Calculated properties

When trigonal Ag$_{2}$CoGeO$_{4}$ in P-3m1, trigonal ((10-10) biaxial strain, ε$_{∥}$ = +2%, ε$_{⊥}$ = 0) is calculated with PBE+D3(BJ), the DOS near E$_{F}$ (about ±0.2 eV) is 0.320 states/eV per atom, the strain energy is 4.952 meV per atom and the mean in-plane stress σ$_{∥}$ (positive = tensile) is 3.209 GPa. When tetragonal SrMnPb$_{2}$ in I4/mmm, tetragonal is calculated with PBEsol (remark: not the ground state), the DOS near E$_{F}$ (about ±0.2 eV) is 0.777 states/eV per atom, the electron spin polarization in an energy window around E$_{F}$ is -13.68 % and the largest local magnetic moment (spin contribution) is 3.806 Bohr magnetons. When rhombohedral PdHfO$_{3}$ in R-3, rhombohedral (using the NiHfO$_{3}$ cell parameters) is calculated with PBE, the DOS near E$_{F}$ (about ±0.2 eV) is 0.898 states/eV per atom. When tetragonal ZrCuGa$_{2}$ in P4/nmm, tetragonal (using the ZrCuSi$_{2}$ cell parameters) is calculated with PBEsol, the DOS near E$_{F}$ (about ±0.2 eV) is 0.514 states/eV per atom. When orthorhombic Fe$_{2}$PtNi in Pmmm, orthorhombic (ε$_{biax}$ = +3% in the (010) plane) is calculated with PBEsol, the DOS near E$_{F}$ (about ±0.2 eV) is 0.721 states/eV per atom, the ⟨v$_{F}$⟩ is 3.586 10⁵ m/s, the electron spin polarization in an energy window around E$_{F}$ is -54.98 %, the largest local magnetic moment (spin contribution) is 2.752 Bohr magnetons and the mean in-plane stress σ$_{∥}$ (positive = tensile) is 7.252 GPa. We ran WC on monoclinic CoPtGeSi in Pm, monoclinic and found that its DOS near E$_{F}$ (about ±0.2 eV) is 0.240 states/eV per atom. When rhombohedral ordered Hf$_{0.5}$Zr$_{0.5}$C in R-3m, rhombohedral (+5.4% shear deformation between [0001] and [1-100]) is calculated with PBEsol, the DOS near E$_{F}$ (about ±0.2 eV) is 0.142 states/eV per atom, the strain energy is 21.58 meV per atom and the shear stress τ is 10.12 GPa. We ran PBE on Pd3Ni3GeSi2 in P-6 and found that its DOS near E$_{F}$ (about ±0.2 eV) is 0.249 states/eV per atom. When trigonal PtCuSn$_{2}$ in P-3m1, trigonal (ε$_{biax}$ = +0.8% in the (0001) plane) is calculated with PBE, the DOS near E$_{F}$ (about ±0.2 eV) is 0.386 states/eV per atom and the ⟨v$_{F}$⟩ is 8.730 10⁵ m/s. We ran r2SCAN on 211 MAX phase Zr$_{2}$AlC and found that its DOS near E$_{F}$ (about ±0.2 eV) is 0.306 states/eV per atom. We ran LAK on VAlO3 in R-3 (-4.5% biaxial strain in the (0001) plane, other dimensions held) and found that its DOS near E$_{F}$ (about ±0.2 eV) is 0.225 states/eV per atom, its electron spin polarization in an energy window around E$_{F}$ is 100 % and its largest local magnetic moment (spin contribution) is 1.823 Bohr magnetons. We ran PBEsol on hexagonal Hf$_{3}$Ru$_{3}$BiAsP in P-6, hexagonal (at a pressure of 5 GPa) and found that its DOS near E$_{F}$ (about ±0.2 eV) is 0.445 states/eV per atom. When cubic KNaVF$_{6}$ in F-43m, cubic is calculated with PBEsol, the DOS near E$_{F}$ (about ±0.2 eV) is 0.818 states/eV per atom, the electron spin polarization in an energy window around E$_{F}$ is 100 % and the largest local magnetic moment (spin contribution) is 0.945 Bohr magnetons. When LiPd2Sn in Fm-3m is calculated with rev-vdW-DF2, the DOS near E$_{F}$ (about ±0.2 eV) is 0.422 states/eV per atom, the ⟨v$_{F}$⟩ is 8.282 10⁵ m/s, the G$_{VRH}$ is 17.59 GPa, the E$_{VRH}$ is 49.97 GPa, the elastic tensor component C$_{11}$ is 106.8 GPa and the elastic tensor component C$_{12}$ is 103.5 GPa. We ran RPBE on tetragonal NiCu$_{5}$ in P4/mmm, tetragonal and found that its DOS near E$_{F}$ (about ±0.2 eV) is 0.515 states/eV per atom. We ran revPBE on ε-TiH$_{2}$ in I4/mmm, tetragonal (ε$_{biax}$ = +1% in the (110) plane) and found that its DOS near E$_{F}$ (about ±0.2 eV) is 0.536 states/eV per atom, its ⟨v$_{F}$⟩ is 1.893 10⁵ m/s, its strain energy is 0.208 meV per atom and its mean in-plane stress σ$_{∥}$ (positive = tensile) is 0.107 GPa.